Simulation summary

Task: estimate the LDA result for the (010) face of BiNbO4 (space group C2/c) (16.8 Å thick film) (remark: doubtful: it includes the strain energy of another functional's geometry).
Answer: surface energy 1.17 J/m²

Task: estimate the r2SCAN result for a neutral vanadium antisite on the Nb site in Mo2NbV (space group Fm-3m) (pure-element reservoirs, 32-atom supercell).
Answer: defect formation energy 0.00 eV

Task: estimate the rev-vdW-DF2 result for the (10-10) face of PdPtSb2 (space group P-3m1) (10.7 Å thick film).
Answer: work function 4.62 eV

Q: What does HSE06 give for AuY2Zn5 (space group P21/m)?
A: The density of states within about 0.4 eV of the Fermi level is 0.452 states/eV per atom.

Task: estimate the HSE06 result for substitutional Bi on the Cu site in 3R-AlCuO2 (substitution level 1/13).
Answer: substitution energy 2.35 eV

Task: estimate the r2SCAN result for a neutral vacancy on the Au sublattice (site 1 of 3) in Au6La (space group C2/c) (Au-rich limit, 28-atom supercell).
Answer: defect formation energy 0.71 eV

Q: What does DD-r2SCANH give for substitutional Sr on the K site in CsK2O8P2Sc (space group P-3m1) (substitution level 1/4) (remark: doubtful: the k-mesh, or the interpolation on it, may be too coarse)?
A: The theoretical gap between filled and empty levels is 0.353 eV.

Task: estimate the LDA result for a neutral Ti-on-Al antisite in Ti2Al (space group P-62m) (36-atom cell).
Answer: density of states within about 0.4 eV of the Fermi level 0.898 states/eV per atom

Q: What does PBEsol give for the (110) face of CuHfRhZn (space group F-43m) (10.9 Å thick film)?
A: The density of states within about 0.2 eV of the Fermi level is 0.689 states/eV per atom.

Q: What does HSE06 give for PdSnZr (space group Pnma) (remark: doubtful: it includes the strain energy of another functional's geometry)?
A: The energy of formation is -0.82 eV per atom.

Task: estimate the r2SCAN result for substitutional Au on the Ir site (next to 1 Cr and 11 Ir) in CrIr8 (space group I4/mmm) (substitution level 1/24).
Answer: lattice constant a 8.125 Å, lattice constant c 3.820 Å, mean distance from the doped site to its 12 nearest neighbours 2.764 Å and change in volume per atom 0.780 %

Q: What does HSE03 give for the (100) face of Ga6Sn (space group P4/nbm) (8.6 Å thick film)?
A: The work function is 4.05 eV.